Simulation summary

* FeBr3 (space group R-3): LDA (remark: not the ground state) density of states within about 0.2 eV of the Fermi level 0.885 states/eV per atom, spin polarisation near the Fermi level -12.88 %
* La2Ir3GaSi4 (space group P-4m2), 3 GPa: r2SCAN density of states within about 0.2 eV of the Fermi level 0.581 states/eV per atom
* CrV2MoN4 (space group P-3m1), +1% biaxial strain in the (0001) plane: PBEsol density of states within about 0.2 eV of the Fermi level 0.387 states/eV per atom, energy relative to the unstrained cell 3.877 meV/atom, mean in-plane stress, positive in tension 7.356 GPa
* Ta3MoN2 (space group P3m1), (0001) plane strained biaxially by -1.5%: HISS+SOC density of states within about 0.2 eV of the Fermi level 0.407 states/eV per atom, energy relative to the unstrained cell 3.760 meV/atom, mean in-plane stress, positive in tension -2.463 GPa
* CGeSi3 (space group C2/m), 8 GPa: GFN1-xTB (tight binding) density of states within about 0.2 eV of the Fermi level 0.114 states/eV per atom
* Nb3MoRu2 (space group P4/mmm), uniaxial [001] strain of +0.75%: revTPSS (remark: doubtful: the k-mesh, or the interpolation on it, may be too coarse) density of states within about 0.2 eV of the Fermi level 0.770 states/eV per atom
* Os2CoGe (space group F-43m): PBEsol+SOC density of states within about 0.2 eV of the Fermi level 1.215 states/eV per atom, largest spin moment on one atom 1.273 μB, largest orbital moment on one atom, in size 0.019 μB
* Zr2OF5 (space group Imm2), on the lattice of Ti2OF5: BEEF-vdW density of states within about 0.2 eV of the Fermi level 0.679 states/eV per atom
* Lu4SiGeS2 (space group Cmmm): PBEsol density of states within about 0.2 eV of the Fermi level 0.191 states/eV per atom
* B2 RuAl (space group Pm-3m): PBEsol density of states within about 0.2 eV of the Fermi level 0.781 states/eV per atom, mean Fermi velocity 5.649 10⁵ m/s
* Y4Ag3Cd (space group P4/mmm): mTASK density of states within about 0.2 eV of the Fermi level 0.510 states/eV per atom
* In3Se (space group Imm2): PBEsol (remark: doubtful: it relaxed to a cell whose proportions differ from the given one's by over 8%) density of states within about 0.2 eV of the Fermi level 0.320 states/eV per atom, mean Fermi velocity 8.943 10⁵ m/s
* Mo2AlN (space group P63/mmc): PBEsol density of states within about 0.2 eV of the Fermi level 0.790 states/eV per atom
* CaMg2Ge2 (space group I4/mmm): r2SCAN density of states within about 0.2 eV of the Fermi level 0.289 states/eV per atom, shear modulus (Hill average) 31.71 GPa, Young's modulus (Hill average) 79.69 GPa, elastic constant C11 111.9 GPa, elastic constant C12 16.53 GPa, elastic constant C13 29.16 GPa
* CrV2WN4 (space group P-6m2), -3% uniaxial strain along [0001]: r2SCAN density of states within about 0.2 eV of the Fermi level 0.511 states/eV per atom, energy relative to the unstrained cell 21.07 meV/atom, uniaxial stress, positive in tension -25.52 GPa
* Au2CuGa (space group P4/mmm): HSE06 density of states within about 0.2 eV of the Fermi level 0.215 states/eV per atom, mean Fermi velocity 13.62 10⁵ m/s
* Ge5Sn (space group Cmmm): r2SCAN density of states within about 0.2 eV of the Fermi level 0.433 states/eV per atom
* In3Al2P5 (space group C2/m), (001) plane strained biaxially by +1.2%: GAM density of states within about 0.2 eV of the Fermi level 0.455 states/eV per atom
* Cd6SnSiNF (space group F-43m): LDA (remark: doubtful) density of states within about 0.2 eV of the Fermi level 0.351 states/eV per atom
* Ni2Ag3 (space group Immm), in the Ni2Cu3 lattice: r2SCAN density of states within about 0.2 eV of the Fermi level 0.716 states/eV per atom, shear modulus (Hill average) 102.2 GPa, Young's modulus (Hill average) 286.8 GPa, Poisson's ratio (Hill average) 0.404, longitudinal speed of sound in a polycrystal 6.892 km/s, transverse speed of sound in a polycrystal 2.772 km/s
* Co3Ge (space group Fm-3m): LDA density of states within about 0.2 eV of the Fermi level 1.711 states/eV per atom, mean Fermi velocity 1.730 10⁵ m/s, spin polarisation near the Fermi level -73.02 %, largest spin moment on one atom 1.381 μB
* Y4Au2ZnGa (space group R-3m): PBEsol density of states within about 0.2 eV of the Fermi level 0.819 states/eV per atom, shear modulus (Hill average) 29.04 GPa, Young's modulus (Hill average) 77.93 GPa, elastic constant C11 129.8 GPa, elastic constant C12 61.69 GPa, elastic constant C13 57.96 GPa
* MnCu4ZnAlGa (space group P4/mmm), in the MnCu4ZnInGa lattice: LDA density of states within about 0.2 eV of the Fermi level 0.377 states/eV per atom, spin polarisation near the Fermi level -19.30 %, largest spin moment on one atom 3.178 μB
* LaZn4 (space group Cmcm), shear strain of +3.6% between the [001] and [100] directions: vdW-DF density of states within about 0.2 eV of the Fermi level 0.631 states/eV per atom
* Cr3Au5 (space group Cmmm), 4 GPa: PBEsol (remark: not the ground state) density of states within about 0.2 eV of the Fermi level 0.847 states/eV per atom, spin polarisation near the Fermi level 41.60 %, largest spin moment on one atom 3.613 μB
* Sc4Ir3 (space group R-3m), +1% uniaxial strain along [11-20]: HSE06 density of states within about 0.2 eV of the Fermi level 0.552 states/eV per atom, energy relative to the unstrained cell 0.681 meV/atom, uniaxial stress, positive in tension 1.167 GPa
* Ti4MoCo3 (space group P4/mmm): PBEsol density of states within about 0.2 eV of the Fermi level 0.935 states/eV per atom
* CrIr3Ru2 (space group Amm2): PBEsol density of states within about 0.2 eV of the Fermi level 0.755 states/eV per atom
* LaAu5 (space group F-43m): r2SCAN density of states within about 0.2 eV of the Fermi level 0.528 states/eV per atom, shear modulus (Hill average) 17.35 GPa, Young's modulus (Hill average) 49.68 GPa, elastic constant C11 147.4 GPa, elastic constant C12 107.4 GPa, elastic constant C44 15.76 GPa
* CoPt2AgAl4 (space group Pmmm): mBEEF density of states within about 0.2 eV of the Fermi level 0.285 states/eV per atom, spin polarisation near the Fermi level -3.45 %, largest spin moment on one atom 1.093 μB
* SnGe4C (space group P3m1): PBEsol density of states within about 0.2 eV of the Fermi level 0.191 states/eV per atom
* CuSnBi (space group R-3m): HSE06 (remark: doubtful) density of states within about 0.2 eV of the Fermi level 0.296 states/eV per atom